Task: estimate the rev-vdW-DF2 result for the elementary step AlHBr* → AlH* + Br* at the Al/Sc-terminated (111) surface of Al$_3$Sc.
Answer: Al-Br distance in the transition state (breaking bond) 3.30 Å, magnitude of the transition state's imaginary frequency (rigid slab) 35 cm-1 and zero-point correction to the forward barrier -0.03 eV

Task: estimate the rev-vdW-DF2 result for the loss of one Br atom from adsorbed AlBr$_2$ to the W(110) surface, leaving AlBr* and Br* (remark: the barrier may be far too high, as the path may not begin at the reactant's lowest pose; the path may not begin at the reactant's pose; the saddle is mainly another motion than the bond's breaking).
Answer: Al-Br distance in the transition state (breaking bond) 2.51 Å, magnitude of the transition state's imaginary frequency (rigid slab) 29 cm-1, net Bader charge on the adsorbate in the transition state -0.19 e and zero-point correction to the forward barrier -0.01 eV